Compound  Symmetry  Case  measured  Theory  Result
cubic Co7Ge2  Im-3m  -  -  DFT (r2SCAN)  density 9.02 g/cm³; energy above competing phases 62 meV/atom; cohesive energy 4.52 eV/atom; states at Fermi level 0.60 per eV per atom
Rh2O3  R-3c  -  density 8.2 g/cm³ (rhombohedral)  DFT (r2SCAN)  density 7.96 g/cm³; energy above competing phases 7 meV/atom; cohesive energy 4.75 eV/atom
Cd3TeO5  P21  -  -  r²SCAN+rVV10  density 7.26 g/cm³; energy above competing phases 52 meV/atom; cohesive energy 3.57 eV/atom
VO(AsO4)  Cc  -  -  DFT (r2SCAN)  density 3.34 g/cm³; energy above competing phases 72 meV/atom; cohesive energy 4.90 eV/atom
monoclinic AlGa2Ho4Si2  Cm  -  -  DFT (r2SCAN)  density 7.64 g/cm³; energy above competing phases 30 meV/atom; states at Fermi level 0.52 per eV per atom
trigonal CuFe2Hf5  P3m1  -  -  DFT (r2SCAN)  density 12.45 g/cm³; energy above competing phases 52 meV/atom; states at Fermi level 0.61 per eV per atom
triclinic Ta2Mg2O5  P-1  -  -  DFT (r2SCAN)  density 8.10 g/cm³; energy above competing phases 90 meV/atom; cohesive energy 6.47 eV/atom; states at Fermi level 0.22 per eV per atom
cubic ordered InAs0.75P0.25  P-43m  -  -  r²SCAN+rVV10  density 5.41 g/cm³; energy above competing phases 3 meV/atom; cohesive energy 3.27 eV/atom
cubic AlBeMn2  F-43m  -  -  OFR2  density 5.81 g/cm³; states at Fermi level 0.48 per eV per atom
orthorhombic TiP3N6  P21212  -  -  r²SCAN+rVV10  density 3.44 g/cm³; energy above competing phases 73 meV/atom; cohesive energy 5.16 eV/atom
monoclinic NbCu2BaN3  P21/c  no spin  -  DFT (r2SCAN)  density 6.19 g/cm³; cohesive energy 4.97 eV/atom
monoclinic Ti2Cu3LiO6  C2/m  -  -  DFT (r2SCAN)  density 4.88 g/cm³; energy above competing phases -6 meV/atom; cohesive energy 5.47 eV/atom
Al2N  P3  -  -  DFT (r2SCAN)  density 2.99 g/cm³; energy above competing phases 89 meV/atom; cohesive energy 4.99 eV/atom; states at Fermi level 0.16 per eV per atom
hexagonal W4HfC5  P63/mmc  -  -  DFT (r2SCAN)  density 15.09 g/cm³; energy above competing phases 47 meV/atom; cohesive energy 7.94 eV/atom; states at Fermi level 0.10 per eV per atom
monoclinic GaInNiO4  C2/c  -  -  r²SCAN+U  density 6.38 g/cm³
cubic Co2LiGe  Fm-3m  -  -  DFT (r2SCAN)  density 7.61 g/cm³; energy above competing phases 95 meV/atom; cohesive energy 3.80 eV/atom; states at Fermi level 0.33 per eV per atom
monoclinic In3CuSi2  P2/m  -  -  DFT (r2SCAN)  density 5.68 g/cm³; energy above competing phases 236 meV/atom; cohesive energy 3.21 eV/atom; states at Fermi level 0.30 per eV per atom
rhombohedral Ta4MnPb3LiS9  R3m  -  -  r²SCAN+rVV10  density 7.82 g/cm³; cohesive energy 5.30 eV/atom; states at Fermi level 0.19 per eV per atom
monoclinic AlAuSi2  C2/m  -  -  DFT (r2SCAN)  density 6.21 g/cm³; energy above competing phases 52 meV/atom; states at Fermi level 0.14 per eV per atom
orthorhombic AlAg5S4  Ama2  -  -  r²SCAN+rVV10  density 5.80 g/cm³; energy above competing phases 12 meV/atom; cohesive energy 3.61 eV/atom
Bi2TeS2  Pnma  -  -  r²SCAN+rVV10  density 7.15 g/cm³; cohesive energy 3.10 eV/atom
tetragonal Fe8V2ZrSc4  I41/a  -  -  DFT (r2SCAN)  density 5.93 g/cm³; energy above competing phases 7 meV/atom; cohesive energy 4.72 eV/atom; states at Fermi level 0.55 per eV per atom
tetragonal PrCoCH  P42/mmc  -  -  DFT (r2SCAN)  density 6.97 g/cm³; energy above competing phases 198 meV/atom; states at Fermi level 0.28 per eV per atom
trigonal CuSe (copper(II) selenide)  P-3m1  -  CuSe (P63/mmc): density 6 g/cm³, cohesive energy 603 kJ/mol (heats of formation)  r²SCAN+rVV10  density 6.00 g/cm³; cohesive energy 3.54 eV/atom; states at Fermi level 0.729 per eV per atom
SnSiF  P-1  -  -  r²SCAN+rVV10  density 4.43 g/cm³; energy above competing phases 88 meV/atom; cohesive energy 4.39 eV/atom; states at Fermi level 0.14 per eV per atom
hexagonal CrFeSr2O5  P63/mmc  -  -  r²SCAN+U  density 4.57 g/cm³
monoclinic HgMn5  C2/m  -  -  DFT (r2SCAN)  density 8.36 g/cm³; energy above competing phases 16 meV/atom; cohesive energy 2.75 eV/atom; states at Fermi level 0.43 per eV per atom
cubic Ir3Nd2NaO11  Pn-3  -  -  DFT (r2SCAN)  density 8.59 g/cm³; energy above competing phases 45 meV/atom; states at Fermi level 0.20 per eV per atom
NiGe(BO3)2  R-3  -  -  r²SCAN+U  density 4.82 g/cm³; energy above competing phases -12 meV/atom
tetragonal Ti2C (dititanium carbide)  P42/nnm  no spin  -  DFT (r2SCAN)  density 4.34 g/cm³; cohesive energy 5.78 eV/atom; states at Fermi level 0.868 per eV per atom
tetragonal NiLa4Sb5  P4/nmm  -  -  r²SCAN+rVV10  density 6.53 g/cm³; energy above competing phases 67 meV/atom; cohesive energy 4.78 eV/atom; states at Fermi level 0.30 per eV per atom
orthorhombic W4B  Pmmm  -  -  DFT (r2SCAN)  density 17.48 g/cm³; energy above competing phases 141 meV/atom; cohesive energy 7.63 eV/atom; states at Fermi level 0.35 per eV per atom